Q: What does HSEsol give for V3Al (space group No. 63)?
A: The atomic volume is 13.2 Å³/atom.

Task: estimate the DFT (PBEsol) result for V4CoNi4 (space group No. 139).
Answer: atomic volume 11.3 Å³/atom